Relaxed structures from a DFT study of an N dangling bond (backed by three Ga) near the interface of Si3N4 on GaN(1-100)

They can include metastable forms and reference structures, such as a clean host or a free molecule. Learned potentials proposed many of the starting structures, and made any amorphous part.

A reaction's end (Ga80H19N150Si50, net moment 1 μB), relaxed in HSE06:
299
Lattice="12.7344 0 0 0 10.3688 0 -0.7444 -0.0573 24.4299" pbc="T T T"
Ga 4.686 2.425 0.451
Ga 10.941 2.443 0.525
Ga 7.787 2.598 0.451
N 4.56 4.473 0.527
N 1.428 9.612 0.616
Ga 1.467 2.532 0.658
N 10.829 4.462 0.75
N 1.295 4.58 0.696
N 7.693 4.612 0.699
N 10.845 9.695 0.689
Ga 1.28 7.69 0.909
Ga 10.837 7.73 0.928
Ga 4.554 7.754 0.93
N 4.735 9.694 0.854
Ga 7.715 7.716 0.962
N 7.77 9.655 0.979
N 9.339 1.954 1.541
Ga 12.542 10.339 1.517
N 3.096 1.935 1.598
N 12.544 1.925 1.553
N 6.255 1.994 1.578
Ga 2.954 5.139 1.576
Ga 3.032 10.344 1.635
Ga 9.356 0.015 1.733
Ga 6.105 5.132 1.684
Ga 9.28 5.142 1.737
Ga 12.444 5.149 1.691
Ga 6.222 0.058 1.791
N 2.915 7.09 1.753
N 6.104 7.068 1.837
N 12.417 7.107 1.846
N 9.284 7.08 1.876
Ga 12.523 2.545 3.432
Ga 3.024 2.564 3.444
Ga 9.34 2.561 3.442
N 2.972 4.519 3.44
N 12.528 9.724 3.42
Ga 6.183 2.576 3.454
N 6.129 4.515 3.509
N 9.307 4.501 3.546
N 12.493 4.498 3.511
N 2.978 9.704 3.471
Ga 2.939 7.74 3.568
Ga 6.13 7.755 3.619
Ga 9.313 7.756 3.645
Ga 12.48 7.764 3.617
N 6.168 9.719 3.585
N 9.357 9.72 3.551
N 1.401 1.937 4.366
N 4.593 1.937 4.409
N 7.763 1.938 4.409
N 10.938 1.932 4.389
Ga 1.372 5.145 4.402
Ga 4.537 5.159 4.429
Ga 1.378 10.352 4.379
Ga 4.554 10.354 4.439
Ga 10.964 10.351 4.421
Ga 7.764 -0.011 4.469
Ga 10.912 5.146 4.459
Ga 7.718 5.158 4.46
N 1.354 7.104 4.48
N 4.525 7.113 4.493
N 7.714 7.109 4.527
N 10.904 7.103 4.531
Ga 1.388 2.564 6.232
N 1.377 9.707 6.226
Ga 4.574 2.575 6.259
Ga 7.752 2.571 6.267
Ga 10.937 2.558 6.255
N 1.382 4.517 6.252
N 4.554 4.527 6.27
N 7.725 4.519 6.29
N 10.914 4.508 6.293
Ga 1.365 7.746 6.301
Ga 10.909 7.743 6.342
Ga 4.542 7.757 6.317
Ga 7.723 7.753 6.341
N 4.546 9.714 6.268
N 7.754 9.709 6.283
N 10.954 9.703 6.261
Ga 2.952 -0.017 7.174
Ga 6.15 -0.01 7.163
N -0.195 1.923 7.184
N 2.975 1.939 7.182
N 6.158 1.946 7.207
N 9.348 1.927 7.192
Ga -0.213 5.139 7.193
Ga 9.315 5.145 7.223
Ga 2.966 5.159 7.202
Ga 6.139 5.164 7.221
N 2.951 7.113 7.221
N 6.128 7.119 7.243
N 9.309 7.099 7.245
N 12.512 7.096 7.218
Ga -0.192 10.337 7.185
Ga 9.356 10.341 7.171
Ga -0.19 2.538 9.045
Ga 2.984 2.588 9.03
Ga 9.348 2.556 9.047
N -0.208 4.49 9.029
N 2.985 4.537 9.049
Ga -0.24 7.728 9.042
Ga 2.954 7.76 9.044
N -0.18 9.686 9.022
N 2.962 9.716 9.007
N 6.153 9.729 8.974
N 9.347 9.684 8.981
Ga 6.165 2.596 9.064
N 6.147 4.54 9.059
N 9.295 4.504 9.063
Ga 9.288 7.729 9.076
Ga 6.134 7.773 9.074
Ga 4.568 0.037 9.868
Ga 7.759 -0.015 9.869
Ga 10.913 5.097 9.947
N 1.353 7.098 9.945
N 10.894 7.051 9.938
Ga 10.938 10.292 9.906
N 1.42 1.913 9.988
N 7.764 1.949 9.994
N 10.951 1.879 9.966
N 4.556 1.997 10.006
Ga 1.379 5.137 9.958
Ga 4.577 5.18 10.012
Ga 7.711 5.158 10.042
N 4.535 7.133 9.981
N 7.696 7.11 10.036
Ga 1.399 10.327 9.989
N 7.762 9.688 11.635
N 4.617 9.785 11.64
N 10.95 9.589 11.686
Ga 1.46 2.529 11.832
Ga 10.978 2.461 11.823
N 10.903 4.403 11.751
N 1.407 4.474 11.78
Ga 10.836 7.646 11.761
Ga 1.298 7.74 11.751
Ga 4.488 7.829 11.782
Ga 7.801 2.598 11.857
Ga 4.567 2.676 11.871
N 4.611 4.623 11.879
N 7.659 4.55 11.905
Ga 7.655 7.765 11.895
N 1.436 9.698 11.852
Ga 6.229 0.049 12.54
N 6.176 1.97 12.645
N -0.298 6.965 12.632
Ga 9.363 10.147 12.617
N -0.093 1.857 12.749
Ga -0.234 4.966 12.706
N 2.857 7.108 12.702
Ga -0.226 10.251 12.746
Ga 3.14 -0.029 12.764
N 9.387 1.738 12.786
Ga 9.334 4.96 12.786
Ga 2.944 5.174 12.756
N 9.273 6.942 12.762
N 6.003 7.375 12.932
N 3.033 1.937 12.978
Ga 6.12 5.304 13.041
H 6.17 2.147 13.65
N 3.849 9.17 14.134
H 11.969 9.879 14.136
Si 2.675 7.987 14.227
N 8.966 9.194 14.198
N -0.307 4.052 14.349
Si -0.294 7.423 14.299
Si 5.46 8.556 14.35
N 9.304 3.883 14.368
N 3.163 4.361 14.409
Si 9.279 7.539 14.439
N 6.381 9.969 14.365
Si 9.594 2.195 14.505
Si -0.101 2.392 14.455
Si 2.899 2.679 14.645
N 1.061 8.453 14.611
N 6.01 5.005 14.99
N 10.883 7.506 14.959
N 11.177 1.783 15.117
Si 7.888 10.039 15.183
N 1.398 2.154 15.395
N 0.291 6.295 15.426
H 11.182 0.866 15.544
Si 4.464 4.441 15.526
N 8.419 6.319 15.485
N 8.616 1.218 15.624
N 2.88 7.162 15.691
N 4.239 2.679 15.813
N 5.578 7.584 15.753
Si 9.179 4.683 15.853
Si -0.362 4.831 15.85
H 10.94 7.274 15.942
Si 6.757 6.31 16.031
H 6.244 1.594 16.137
Si 1.277 7.457 16.094
H 7.323 3.519 16.471
N 10.775 4.859 16.512
N 7.701 9.046 16.543
Si 4.198 7.13 16.695
H 6.727 8.791 16.673
N 2.221 0.118 16.906
N 8.257 3.557 16.878
N 4.261 5.387 16.988
Si 1.618 1.766 17.142
H 1.572 4.878 17.124
N 0.635 4.506 17.236
Si 8.649 1.88 17.292
Si 4.426 2.248 17.473
N 0.79 8.032 17.569
H 9.907 9.777 17.597
N 6.606 6.265 17.892
Si 1.031 9.73 17.862
N 12.038 9.953 17.945
N 4.77 0.61 18.048
Si 8.529 9.468 17.952
N 2.846 2.529 18.142
Si 10.862 5.342 18.124
N 3.841 8.111 18.082
Si 3.421 9.853 18.11
N 5.614 3.305 18.243
N 7.738 0.667 18.306
N 0.235 2.002 18.272
N 10.096 2.115 18.278
Si 5.368 5.101 18.251
N 10.906 7.036 18.311
Si 12.078 8.218 18.47
Si 11.497 1.053 18.71
Si 0.366 3.702 18.726
H 2.337 6.196 18.857
Si 6.207 0.282 19.029
N 9.333 5.133 18.973
N 8.456 8.075 18.961
N 11.571 4.219 19.239
N 2.082 9.852 19.243
Si 6.853 7.513 19.274
Si 9.957 3.519 19.408
Si 9.534 6.84 19.39
Si 3.42 7.008 19.41
N 6.039 9.012 19.403
N 4.768 5.866 19.708
Si 5.791 2.78 19.908
Si 2.754 2.895 19.86
N 1.565 4.178 19.916
H 7.504 4.359 19.895
N -0.151 8.373 20.078
H 5.34 8.937 20.136
N 11.047 0.465 20.363
N 6.017 1.185 20.51
N 4.309 3.278 20.503
Si 1.478 8.929 20.521
N 6.953 3.85 20.589
N 2.815 7.835 20.811
N 9.445 2.833 20.93
N 2.108 1.822 21.001
H 12.065 3.357 20.953
N 9.969 6.889 21.01
N 6.88 7.233 21.002
Si 4.779 4.809 21.111
H 10.678 6.183 21.221
Si 11.869 9.512 21.167
H 6.982 6.274 21.292
H 2.762 1.15 21.375
Si 1.747 4.984 21.466
Si 10.615 1.713 21.556
N -0.644 2.542 21.556
N 0.69 9.778 21.811
Si 8.019 3.239 21.877
N 3.349 5.228 21.876
Si 0.95 2.325 22.15
Si 5.886 1.017 22.299
N 1.159 6.39 22.362
Si 9.774 7.83 22.386
Si 6.935 8.271 22.442
H 11.564 3.913 22.471
Si 2.62 7.447 22.499
N 10.969 9.062 22.526
N 8.51 9.036 22.648
N 1.212 3.921 22.662
N 5.577 4.856 22.684
N 5.741 9.595 22.671
N 7.114 2.111 22.908
N 8.446 4.606 22.858
N 11.451 4.854 22.865
N 2.687 9.183 23.105
N 10.132 1.324 23.194
N 4.43 1.258 23.304
Si 0.329 5.199 23.429
Si 4.072 5.298 23.432
Si 9.829 10.023 23.383
Si 1.216 10.081 23.383
Si 6.992 5.337 23.522
Si 4.183 9.925 23.53
N 1.019 1.39 23.56
Si 9.95 5.161 23.58
N 6.891 7.034 23.646
N 9.885 6.824 23.732
N 3.742 6.929 23.681
H 0.007 6.818 24.083
H 6.966 9.852 24.424

A reaction's end (Ga80H17N150Si50, net moment 1 μB), relaxed in HSE06:
297
Lattice="12.7344 0 0 0 10.3688 0 -0.7444 -0.0573 24.4299" pbc="T T T"
Ga 4.684 2.421 0.453
Ga 10.939 2.439 0.527
Ga 7.785 2.594 0.453
N 4.559 4.47 0.529
N 1.427 9.608 0.619
Ga 1.466 2.528 0.661
N 1.293 4.577 0.7
N 7.691 4.609 0.701
N 10.844 9.691 0.692
N 10.828 4.458 0.752
Ga 1.279 7.686 0.912
Ga 10.835 7.726 0.93
Ga 4.553 7.75 0.932
N 4.734 9.69 0.856
Ga 7.713 7.712 0.964
N 7.768 9.651 0.981
N 9.338 1.95 1.543
Ga 12.541 10.335 1.519
N 3.095 1.931 1.6
N 12.542 1.921 1.555
N 6.254 1.99 1.58
Ga 2.953 5.135 1.578
Ga 3.03 10.339 1.638
Ga 9.354 0.011 1.735
Ga 6.103 5.128 1.686
Ga 9.278 5.138 1.74
Ga 12.442 5.145 1.693
Ga 6.221 0.053 1.794
N 2.914 7.086 1.755
N 6.103 7.063 1.839
N 12.415 7.103 1.848
N 9.283 7.076 1.878
Ga 12.522 2.541 3.433
Ga 3.023 2.559 3.446
Ga 9.339 2.556 3.444
N 2.971 4.514 3.442
N 12.527 9.719 3.421
Ga 6.181 2.571 3.456
N 6.128 4.51 3.511
N 9.306 4.496 3.548
N 12.492 4.493 3.513
N 2.977 9.7 3.474
Ga 2.938 7.735 3.571
Ga 6.129 7.75 3.621
Ga 9.312 7.751 3.648
Ga 12.478 7.76 3.619
N 6.167 9.714 3.587
N 9.356 9.715 3.553
N 1.399 1.932 4.367
N 4.592 1.931 4.411
N 7.761 1.933 4.411
N 10.937 1.927 4.39
Ga 1.371 5.14 4.404
Ga 4.536 5.154 4.432
Ga 1.377 10.347 4.38
Ga 4.553 10.348 4.442
Ga 10.963 10.346 4.422
Ga 10.91 5.141 4.461
Ga 7.717 5.153 4.463
N 1.353 7.099 4.481
N 4.524 7.108 4.496
N 7.713 7.104 4.529
N 10.903 7.098 4.533
Ga 7.763 10.353 4.471
Ga 1.386 2.558 6.232
N 1.375 9.701 6.227
Ga 4.574 2.569 6.261
Ga 7.75 2.565 6.269
Ga 10.937 2.553 6.254
N 1.381 4.511 6.254
N 4.553 4.521 6.273
N 7.724 4.513 6.293
N 10.914 4.503 6.295
Ga 1.364 7.74 6.303
Ga 7.722 7.747 6.343
Ga 10.908 7.738 6.344
Ga 4.541 7.751 6.32
N 4.546 9.708 6.27
N 7.753 9.703 6.285
N 10.954 9.697 6.262
Ga 6.149 -0.016 7.167
N -0.196 1.917 7.186
N 2.972 1.932 7.181
N 6.158 1.939 7.209
N 9.349 1.921 7.189
Ga -0.213 5.133 7.195
Ga 9.314 5.14 7.225
Ga 2.965 5.153 7.204
Ga 6.138 5.157 7.224
N 2.95 7.107 7.223
N 6.127 7.112 7.246
N 9.309 7.093 7.246
N 12.511 7.09 7.22
Ga -0.193 10.331 7.187
Ga 2.95 10.345 7.176
Ga 9.356 10.335 7.172
Ga -0.19 2.533 9.048
Ga 2.975 2.581 9.027
Ga 9.356 2.551 9.041
N -0.208 4.485 9.032
Ga -0.241 7.722 9.044
Ga 2.953 7.752 9.047
N -0.181 9.68 9.024
N 2.959 9.709 9.008
N 6.152 9.722 8.978
N 9.348 9.677 8.982
Ga 6.164 2.586 9.069
N 2.983 4.53 9.051
N 6.146 4.53 9.063
N 9.298 4.498 9.064
Ga 9.287 7.722 9.078
Ga 6.133 7.765 9.077
Ga 4.565 0.027 9.872
Ga 7.76 -0.023 9.873
N 10.893 7.046 9.942
N 1.352 7.091 9.949
Ga 10.937 10.286 9.91
N 1.417 1.906 9.993
N 7.773 1.942 9.983
N 10.952 1.874 9.97
N 4.546 1.988 9.998
Ga 1.379 5.131 9.963
Ga 7.712 5.149 10.043
Ga 10.914 5.093 9.95
Ga 4.577 5.17 10.014
N 4.534 7.121 9.982
N 7.695 7.099 10.036
Ga 1.398 10.319 9.992
N 7.77 9.666 11.633
N 4.607 9.76 11.638
N 10.951 9.586 11.691
Ga 1.457 2.522 11.838
Ga 10.982 2.457 11.828
N 10.905 4.399 11.754
N 1.407 4.466 11.786
Ga 10.836 7.643 11.765
Ga 1.296 7.734 11.755
Ga 4.484 7.81 11.785
Ga 7.839 2.606 11.854
Ga 4.533 2.682 11.874
N 7.667 4.549 11.911
N 4.608 4.62 11.885
Ga 7.657 7.749 11.895
N 1.434 9.692 11.855
N 6.176 1.905 12.417
Ga 6.228 0.015 12.534
N -0.3 6.961 12.637
Ga 9.361 10.141 12.621
Ga -0.233 4.962 12.712
N 2.853 7.098 12.708
N 9.389 1.735 12.792
N -0.094 1.852 12.756
Ga 9.34 4.963 12.794
Ga 2.942 5.167 12.769
N 9.275 6.942 12.77
Ga -0.227 10.245 12.751
Ga 3.141 10.329 12.766
N 6.003 7.367 12.935
N 3.032 1.926 12.984
Ga 6.123 5.291 13.051
N 3.844 9.163 14.139
H 11.967 9.876 14.141
Si 2.672 7.98 14.231
N 8.959 9.2 14.206
Si -0.297 7.422 14.304
N 9.306 3.885 14.372
N -0.307 4.048 14.355
N 3.174 4.347 14.416
Si 9.277 7.545 14.447
Si 5.456 8.555 14.353
N 6.369 9.979 14.364
Si 9.584 2.195 14.514
Si -0.102 2.387 14.463
N 1.06 8.449 14.616
Si 2.913 2.666 14.658
N 6.018 5.004 14.997
N 10.881 7.514 14.964
N 11.17 1.78 15.122
Si 7.876 10.051 15.183
N 1.4 2.15 15.4
N 0.286 6.292 15.43
H 11.175 0.862 15.548
Si 4.478 4.423 15.531
N 8.421 6.323 15.491
N 8.593 1.229 15.629
N 2.877 7.153 15.695
N 4.259 2.662 15.821
N 5.576 7.582 15.754
Si 9.178 4.685 15.857
Si -0.364 4.828 15.855
H 10.939 7.283 15.948
Si 6.758 6.31 16.035
Si 1.275 7.452 16.099
H 7.331 3.512 16.438
N 10.774 4.858 16.517
N 7.689 9.052 16.541
Si 4.197 7.121 16.695
H 6.716 8.797 16.674
N 2.219 0.115 16.909
N 8.25 3.559 16.875
N 4.266 5.379 16.988
Si 1.612 1.761 17.145
H 1.572 4.872 17.125
N 0.635 4.502 17.239
Si 8.649 1.884 17.294
Si 4.412 2.249 17.481
N 0.789 8.029 17.573
H 9.9 9.781 17.593
N 6.606 6.264 17.895
Si 8.521 9.472 17.948
Si 1.031 9.727 17.867
N 12.037 9.951 17.95
N 4.773 0.61 18.038
N 2.837 2.527 18.149
Si 10.861 5.342 18.128
N 3.841 8.106 18.081
Si 3.423 9.85 18.107
N 5.615 3.296 18.242
N 7.73 0.672 18.3
N 0.231 2 18.275
N 10.093 2.116 18.283
Si 5.371 5.096 18.253
N 10.903 7.036 18.313
Si 12.076 8.216 18.473
Si 11.494 1.051 18.713
Si 0.364 3.7 18.729
H 2.338 6.192 18.859
Si 6.203 0.283 19.026
N 9.331 5.133 18.975
N 8.453 8.078 18.958
N 11.569 4.219 19.243
N 2.085 9.85 19.246
Si 6.85 7.514 19.273
Si 9.957 3.52 19.412
Si 9.53 6.842 19.39
Si 3.42 7.004 19.411
N 6.036 9.013 19.403
N 4.768 5.861 19.71
Si 5.789 2.776 19.909
Si 2.751 2.893 19.867
N 1.561 4.176 19.921
H 7.504 4.354 19.897
N -0.15 8.371 20.081
H 5.345 8.94 20.143
N 11.045 0.463 20.366
N 6.013 1.181 20.511
N 4.308 3.276 20.505
Si 1.479 8.927 20.523
N 6.952 3.846 20.59
N 2.815 7.83 20.813
N 9.444 2.832 20.934
N 2.107 1.819 21.007
H 12.064 3.355 20.958
N 9.965 6.888 21.01
N 6.878 7.234 21.002
Si 4.777 4.806 21.113
H 10.673 6.181 21.219
Si 11.869 9.51 21.169
H 6.975 6.274 21.291
H 2.763 1.15 21.383
Si 1.745 4.982 21.47
Si 10.614 1.71 21.559
N -0.645 2.539 21.559
N 0.689 9.777 21.813
Si 8.018 3.236 21.88
N 3.347 5.224 21.879
Si 0.948 2.322 22.154
Si 5.883 1.014 22.3
N 1.158 6.387 22.366
Si 9.773 7.828 22.388
Si 6.933 8.269 22.443
H 11.563 3.909 22.475
Si 2.619 7.444 22.502
N 10.969 9.059 22.529
N 8.508 9.033 22.65
N 1.21 3.919 22.666
N 5.575 4.853 22.686
N 5.739 9.592 22.672
N 7.112 2.108 22.909
N 8.444 4.603 22.86
N 11.449 4.851 22.867
N 2.685 9.179 23.107
N 10.13 1.321 23.196
N 4.427 1.255 23.306
Si 0.327 5.196 23.432
Si 4.071 5.295 23.434
Si 9.828 10.02 23.386
Si 1.214 10.078 23.386
Si 6.99 5.335 23.524
Si 4.182 9.922 23.532
N 1.017 1.387 23.564
Si 9.948 5.159 23.582
N 6.89 7.031 23.647
N 9.883 6.821 23.734
N 3.741 6.926 23.683
H 0.003 6.813 24.087
H 6.964 9.848 24.426
